Formula & Symmetry & Method & Result \\
\hline
Ag2HgI4 & P-42m & r²SCAN+rVV10 & EFG asymmetry parameter η at the Ag site 0.69; EFG tensor eigenvalue V$_{zz}$ for Hg 4.83 ×10²¹ V/m²; EFG asymmetry parameter η at the Hg site 0.00; Hg NQCC (absolute value) 45.2 MHz; frequency of the uppermost Hg NQR line 22.6 MHz \\
VMoAu & C2/m & r²SCAN & EFG asymmetry parameter η at the Mo site 0.53 \\
Al4 Hf1 Pd5 & P4/mmm & r²SCAN & EFG asymmetry parameter η at the Hf site 0.00 \\
La3Y4Ag & P4/mmm & r²SCAN & EFG asymmetry parameter η at the Ag site 0.00 \\
Ge6 Os7 Yb4 & Im-3m & r²SCAN & EFG asymmetry parameter η at the Ge site 0.15 \\
Al2 Au1 Zr1 & Cmcm & r²SCAN & EFG asymmetry parameter η at the Zr site 0.19; EFG tensor eigenvalue V$_{zz}$ for Au 20.9 ×10²¹ V/m²; EFG asymmetry parameter η at the Au site 0.76 \\
K4NaHg3F12 & Im-3m & r²SCAN & EFG asymmetry parameter η at the Hg site 0.00; Hg NQCC (absolute value) 93.1 MHz; frequency of the uppermost Hg NQR line 46.6 MHz \\
Ir1 Ni1 Rh1 Zr1 & Pmmm & r²SCAN & EFG asymmetry parameter η at the Ni site 0.09 \\
Na3 Ni1 O9 Os2 & P-3m1 & r²SCAN+U & EFG asymmetry parameter η at the Ni site 0.01; EFG tensor eigenvalue V$_{zz}$ for Os -1.98 ×10²¹ V/m²; EFG asymmetry parameter η at the Os site 0.02 \\
Ga3 La2 Pt4 Rh1 & P-4m2 & r²SCAN & EFG asymmetry parameter η at the La site 0.25 \\
Ir5 Rh1 Ti2 & Amm2 & r²SCAN & EFG asymmetry parameter η at the Rh site 0.15 \\
Au1 La1 Si3 Y1 & Fmmm & r²SCAN & EFG asymmetry parameter η at the Y site 0.28 \\
Ba4Zn2Al3 & C2/m & r²SCAN & EFG asymmetry parameter η at the Zn site 0.32 \\
Hf1 Ir3 Zr2 & Immm & r²SCAN & EFG asymmetry parameter η at the Hf site 0.28 \\
Ag1 Br4 Hg1 In1 & C2/m & r²SCAN+rVV10 & EFG asymmetry parameter η at the Ag site 0.57; EFG tensor eigenvalue V$_{zz}$ for Hg -11.7 ×10²¹ V/m²; EFG asymmetry parameter η at the Hg site 0.46; Hg NQCC (absolute value) 109 MHz; frequency of the uppermost Hg NQR line 56.5 MHz \\
Ba1 Pt2 Si1 & Pnma & r²SCAN & EFG asymmetry parameter η at the Si site 0.05 \\
Cu1 Ir4 La2 P3 & P-4m2 & r²SCAN & EFG asymmetry parameter η at the La site 0.22 \\
Au2 Ca1 Mg2 & I4/mmm & r²SCAN & EFG asymmetry parameter η at the Au site 0.00; Au NQCC (absolute value) 264 MHz; frequency of the uppermost Au NQR line 132 MHz \\
Th$_2$CH & P3m1 & r²SCAN & EFG asymmetry parameter η at the C site 0.03 \\
Au1 Br5 Tl2 & C2/m & r²SCAN+rVV10 & EFG asymmetry parameter η at the Tl site 0.12; EFG tensor eigenvalue V$_{zz}$ for Au 3.38 ×10²¹ V/m²; EFG asymmetry parameter η at the Au site 0.07; Au NQCC (absolute value) 44.8 MHz; frequency of the uppermost Au NQR line 22.4 MHz \\
Au1 In3 La3 Pt2 & P-62m & r²SCAN & EFG asymmetry parameter η at the La site 0.16; EFG tensor eigenvalue V$_{zz}$ for Pt 44.4 ×10²¹ V/m²; EFG asymmetry parameter η at the Pt site 0.00 \\
Ag1 Au1 Ga2 Sr1 & Imm2 & r²SCAN & EFG asymmetry parameter η at the Ag site 0.39 \\
Cl2 K1 Pu1 Te1 & Cmcm & r²SCAN+rVV10 & EFG asymmetry parameter η at the Te site 0.31 \\
Au1 Ru2 Ta1 & P4/mmm & r²SCAN & EFG asymmetry parameter η at the Ru site 0.17 \\
Au1 In1 Mg1 Zr1 & Pmmm & r²SCAN & EFG asymmetry parameter η at the Zr site 0.11 \\
Al2 Ca8 Ga1 & C2/m & r²SCAN & EFG asymmetry parameter η at the Ga site 0.08 \\
Fe1 Ir1 Ni1 Rh1 & Pmm2 & r²SCAN & EFG asymmetry parameter η at the Rh site 0.11; EFG tensor eigenvalue V$_{zz}$ for Ir 9.95 ×10²¹ V/m²; EFG asymmetry parameter η at the Ir site 0.38; Ir NQCC (absolute value) 196 MHz; frequency of the uppermost Ir NQR line 101 MHz \\
Cu1 Fe1 Pt3 & C2/c & r²SCAN & EFG asymmetry parameter η at the Fe site 0.29 \\
Co2RhIr2 & Cmmm & r²SCAN & EFG asymmetry parameter η at the Rh site 0.71 \\
Au4 Ba1 Mg1 Zn2 & R-3m & r²SCAN & EFG asymmetry parameter η at the Mg site 0.00 \\
Pt2 Rh1 Si1 & Fmmm & r²SCAN & EFG asymmetry parameter η at the Rh site 0.05 \\
Co1 Ir2 Mn1 & I-4m2 & r²SCAN & EFG asymmetry parameter η at the Mn site 0.32; EFG tensor eigenvalue V$_{zz}$ for Co 1.84 ×10²¹ V/m²; EFG asymmetry parameter η at the Co site 0.52 \\